When tetragonal Zn$_{4}$S$_{3}$Se (P$\bar{4}$m2, tetragonal) (under 4 GPa pressure) is calculated with GGA-PBEsol, the volume is 19.0 Å^3/atom.